DFT results

Cs2CaCd2Te4 (C2/m) by hybrid DFT (HSE06) => calculated minimum direct energy gap 2.361 eV
hafnium(IV) silicate (I41/amd) by hybrid DFT (HSE06) => calculated minimum direct energy gap 7.643 eV
In4Ga3AlSb8 (P-4m2) by sX-LDA => calculated minimum direct energy gap 0.146 eV
Ca4MgSe5 (R-3m) by hybrid DFT (HSE06) => calculated minimum direct energy gap 3.764 eV
RbKPtH2 (R3m) by DFT (r2SCAN) => calculated minimum direct energy gap 2.459 eV
Li2PdH6 (Fm-3m) by DFT (r2SCAN) => calculated minimum direct energy gap 4.157 eV
Hg8SSe7 (P3m1), with the lattice vectors of Cd8SSe7 by CAM-B3LYP => calculated minimum direct energy gap 2.120 eV
tristrontium aluminate (I4/mmm) by HISS => calculated minimum direct energy gap 4.585 eV [experiment: Sr3Al2O6 (Pa-3): band gap = 6.3 eV]
aluminium monotelluride (R3m) by r2SCAN50 => calculated minimum direct energy gap 4.609 eV
ScGaAl2O6 (R3m) by hybrid DFT (HSE06) => calculated minimum direct energy gap 4.917 eV
ScInAl2N4 (C2/m), +1.6% biaxial strain parallel to (100), zero out-of-plane strain by DFT-PBEsol => calculated minimum direct energy gap 2.111 eV
In4AlP2As3 (R3m) by HISS => calculated minimum direct energy gap 1.398 eV
Cs2BaCd2Se4 (C2/m) by DD-RSH-CAM => calculated minimum direct energy gap 3.124 eV
Cs2SrMg2S4 (C2/m), +1.6% biaxial strain in the (001) plane, other dimensions held by DFT-PBEsol => calculated minimum direct energy gap 2.662 eV
LiScSTe (Cc) by r2SCAN0 => calculated minimum direct energy gap 3.707 eV
BaSeBr (Immm), -3% [010] uniaxial strain by hybrid DFT (HSE06) => calculated minimum direct energy gap 2.741 eV